DFT results

1. Ti12La2Ba9O36 (Cm): r2SCAN volume per atom 12.9 Å^3/atom
2. Ba10HgPtV6O24 (P3): r²SCAN+U bulk elastic modulus 55 GPa
3. ordered In0.5Ga12.5N2 (R-3m): r2SCAN formation energy 0.03 eV/atom
4. BeZnO2 (Pna2_1): r2SCAN volume per atom 9.0 Å^3/atom